First-principles data

a-GaZnO (Ga:Zn = 2:1), O atom (bonded to 2 Ga and 1 Zn; 2.73 Å from the defect) at an O vacancy holding one H (charge -1; as H on metal; the missing O was bonded to 2 Ga and 1 Zn; nearest metals Ga at 1.8 Å, Ga at 1.9 Å, Ga at 3.1 Å, Ga at 3.1 Å and Zn at 3.3 Å); LAK on r²SCAN geometries (remark: such values missed their lab check; a learned potential made the glass; metals trap two of the electrons); ¹⁷O NMR quadrupolar coupling parameter C_Q: 4.12 MHz
amorphous In-Ga oxide (In:Ga = 1:5), O atom (bonded to 1 In and 3 Ga; 3.19 Å from the defect) at an O vacancy (charge 0; the missing O was bonded to 3 Ga; nearest metals Ga at 1.5 Å, Ga at 2.0 Å, Ga at 2.1 Å, In at 3.5 Å and Ga at 3.7 Å); r2SCAN meta-GGA (remark: such values missed their lab check; a learned potential made the glass); ¹⁷O NMR quadrupolar coupling parameter C_Q: -2.32 MHz; EFG asymmetry parameter η: 0.83
a-GaZnO (Ga:Zn = 1:1), O atom (bonded to 1 Ga and 3 Zn; 3.13 Å from the defect) at an O vacancy holding one H (charge -1; as H on metal; the missing O was bonded to 2 Ga and 1 Zn; nearest metals Ga at 1.2 Å, Ga at 1.8 Å, Zn at 2.1 Å, Ga at 3.4 Å and Ga at 3.7 Å); HSE06 on r²SCAN geometries (remark: such values missed their lab check; a learned potential made the glass; metals trap two of the electrons); ¹⁷O NMR quadrupolar coupling parameter C_Q: 2.46 MHz
non-crystalline In–Ga–Zn oxide with [In]:[Ga]:[Zn] = 1:2:1, O atom (bonded to 2 Ga and 1 Zn; 3.09 Å from the defect) at interstitial H (charge -1; as a hydroxyl; nearest metals Ga at 2.5 Å, Ga at 2.5 Å, Ga at 2.8 Å, In at 2.8 Å and In at 3.0 Å); HSE06 on r²SCAN geometries (remark: such values missed their lab check; a learned potential made the glass; it may ionize in a larger cell; metals trap two of the electrons, and in HSE06 such forms are almost never as stable as charge +1; includes a lasting rearrangement of the glass; the sign means little, as η is near 1); ¹⁷O NMR quadrupolar coupling parameter C_Q: -4.62 MHz
non-crystalline In–Ga–Zn oxide with [In]:[Ga]:[Zn] = 3:1:1, O atom (bonded to 2 In and 2 Zn; 3.86 Å from the defect) at interstitial H (charge -1; as H on metal; nearest metals Zn at 1.9 Å, In at 1.9 Å, In at 2.1 Å, In at 3.1 Å and In at 3.2 Å); r2SCAN meta-GGA (remark: such values missed their lab check; a learned potential made the glass; usually not the lowest form at this charge; includes a lasting rearrangement of the glass); ¹⁷O NMR quadrupolar coupling parameter C_Q: 1.51 MHz; EFG asymmetry parameter η: 0.61
non-crystalline In–Ga–Zn oxide with [In]:[Ga]:[Zn] = 1:1:2, O atom (bonded to 2 Ga and 1 Zn; 2.82 Å from the defect) at an O vacancy holding one H (charge +1; as H on metal; the missing O was bonded to 2 Ga and 1 Zn; nearest metals Ga at 1.8 Å, Zn at 2.2 Å, Ga at 2.9 Å, Zn at 3.1 Å and Zn at 3.2 Å); HSE06 on r²SCAN geometries (remark: such values missed their lab check; a learned potential made the glass; includes a lasting rearrangement of the glass); ¹⁷O NMR quadrupolar coupling parameter C_Q: 5.80 MHz
a-InGaO (In:Ga = 1:2), O atom (bonded to 3 In and 1 Ga at 2.02 to 2.32 Å), undefected host, quenched structure no. 5; r2SCAN meta-GGA (remark: such values missed their lab check; a learned potential made the glass; the sign means little, as η is near 1); ¹⁷O NMR quadrupolar coupling parameter C_Q: 2.05 MHz; EFG asymmetry parameter η: 0.97
a-InZnO (In:Zn = 5:1), O atom (bonded to 3 In and 1 Zn; 3.75 Å from the defect) at an O vacancy (charge 0; the missing O was bonded to 3 In and 1 Zn; nearest metals In at 2.0 Å, In at 2.2 Å, In at 2.5 Å, Zn at 3.3 Å and In at 3.5 Å); HSE06 on r²SCAN geometries (remark: such values missed their lab check; a learned potential made the glass; it may ionize in a larger cell); ¹⁷O NMR quadrupolar coupling parameter C_Q: 2.67 MHz
non-crystalline In–Ga–Zn oxide with [In]:[Ga]:[Zn] = 1:3:6, O atom (bonded to 1 Ga and 2 Zn; 3.67 Å from the defect) at an O vacancy holding one H (charge -1; as H on metal; the missing O was bonded to 2 Ga and 2 Zn; nearest metals Zn at 1.8 Å, Zn at 2.2 Å, Ga at 2.7 Å, Ga at 3.1 Å and Ga at 3.4 Å); r2SCAN meta-GGA (remark: such values missed their lab check; a learned potential made the glass; it may ionize in a larger cell; metals trap two of the electrons, and in HSE06 such forms are almost never as stable as charge +1); ¹⁷O NMR quadrupolar coupling parameter C_Q: 4.44 MHz; EFG asymmetry parameter η: 0.74
amorphous In-Zn oxide (In:Zn = 1:5), O atom (bonded to 2 In and 2 Zn; 3.29 Å from the defect) at an O vacancy holding one H (charge +1; as H on metal; the missing O was bonded to 2 In and 2 Zn; nearest metals Zn at 1.9 Å, In at 2.2 Å, In at 2.4 Å, Zn at 2.7 Å and Zn at 3.6 Å); HSE06 on r²SCAN geometries (remark: such values missed their lab check; a learned potential made the glass); ¹⁷O NMR quadrupolar coupling parameter C_Q: 4.42 MHz
amorphous Ga2O3, O atom (bonded to 3 Ga at 1.85 to 1.91 Å) (the lower in coupling of 2 such), defect-free, quenched sample 6; r2SCAN meta-GGA (remark: such values missed their lab check; a learned potential made the glass); ¹⁷O NMR quadrupolar coupling parameter C_Q: 5.95 MHz; EFG asymmetry parameter η: 0.32
a-GaZnO (Ga:Zn = 5:1), O atom (bonded to 3 Ga; 2.64 Å from the defect) at an O vacancy with one H 2.4 Å away (charge -1; as H on metal; the missing O was bonded to 2 Ga and 1 Zn; the metals nearest to the vacant site are Ga at 1.5 Å, Zn at 1.7 Å, Ga at 2.1 Å, Ga at 2.6 Å and Ga at 2.9 Å); HSE06 on r²SCAN geometries (remark: such values missed their lab check; a learned potential made the glass; metals trap two of the electrons); ¹⁷O NMR quadrupolar coupling parameter C_Q: 4.16 MHz
amorphous In-Ga oxide (In:Ga = 2:1), O atom (bonded to 1 In and 2 Ga; to 2 In and 2 Ga without the defect; 1.74 Å from the defect) at interstitial H (charge -1; as a hydroxyl; nearest metals In at 2.4 Å, Ga at 2.4 Å, In at 2.6 Å, In at 2.6 Å and In at 3.1 Å); r2SCAN meta-GGA (remark: such values missed their lab check; a learned potential made the glass; metals trap two of the electrons, and in HSE06 such forms are almost never as stable as charge +1; includes a lasting rearrangement of the glass); ¹⁷O NMR quadrupolar coupling parameter C_Q: 3.22 MHz; EFG asymmetry parameter η: 0.36
a-InZnO (In:Zn = 1:1), O atom (bonded to 2 In and 2 Zn; 3.39 Å from the defect) at an O vacancy with one H 3.6 Å away (charge -1; as H on metal; the missing O was bonded to 1 In and 3 Zn; the metals nearest to the vacant site are In at 2.0 Å, Zn at 2.1 Å, In at 2.4 Å, In at 2.6 Å and Zn at 3.1 Å); LAK on r²SCAN geometries (remark: such values missed their lab check; a learned potential made the glass; it may ionize in a larger cell; metals trap two of the electrons, and in HSE06 such forms are almost never as stable as charge +1); ¹⁷O NMR quadrupolar coupling parameter C_Q: -3.43 MHz
non-crystalline In–Ga–Zn oxide with [In]:[Ga]:[Zn] = 1:3:2, O atom (bonded to 2 In, 1 Ga and 1 Zn at 1.94 to 2.24 Å), undefected host, quenched structure no. 8; HSE06 on r²SCAN geometries (remark: such values missed their lab check; a learned potential made the glass); ¹⁷O NMR quadrupolar coupling parameter C_Q: -2.87 MHz
amorphous Ga-Zn oxide (Ga:Zn = 1:5), O atom (bonded to 1 Ga and 2 Zn at 1.82 to 2.04 Å), defect-free, quenched sample 3; r2SCAN meta-GGA (remark: such values missed their lab check; a learned potential made the glass; the sign means little, as η is near 1); ¹⁷O NMR quadrupolar coupling parameter C_Q: 4.69 MHz; EFG asymmetry parameter η: 0.92